When ordered Mg1.5Cd0.5Sn0.5Si0.5O4 (space group R3m) is calculated with SevenNet-0 (machine-learned potential), the bulk modulus is 136 GPa.